DFT results

ordered Mg0.75Cd0.25Se [Cm] by r²SCAN => speed of sound (shear waves, polycrystal) 2.082 km/s, Debye characteristic temperature from elastic data 232.7 K
Ba2MnO2Cl2 [I4/mmm] by rVV10 (remark: not the ground state) => speed of sound (shear waves, polycrystal) 2.276 km/s, Debye characteristic temperature from elastic data 275.3 K
GaSrB2S3O3 [P1] by SevenNet-0 (machine-learned potential) (remark: doubtful: it relaxed to a cell whose proportions differ from the given one's by over 8%) => speed of sound (shear waves, polycrystal) 2.599 km/s, Debye characteristic temperature from elastic data 344.0 K
Ti3RuPt2Fe3Al3 [Imm2] by PET-OMat-S (machine-learned potential) => speed of sound (shear waves, polycrystal) 3.250 km/s, Debye characteristic temperature from elastic data 452.9 K
TiRh2Zn [Pmmm] by HSE => speed of sound (shear waves, polycrystal) 3.155 km/s, Debye characteristic temperature from elastic data 436.2 K
La3Rb3S3Te2Se [Cm] by GGA-PBEsol => speed of sound (shear waves, polycrystal) 2.042 km/s, Debye characteristic temperature from elastic data 210.0 K
In2SrBa2As3P [Cm] by PET-MAD-S 1.6 (machine-learned potential) => speed of sound (shear waves, polycrystal) 2.025 km/s, Debye characteristic temperature from elastic data 216.3 K
Ga4PAs2Sb [I-4] by GGA-PBEsol => speed of sound (shear waves, polycrystal) 2.830 km/s, Debye characteristic temperature from elastic data 327.2 K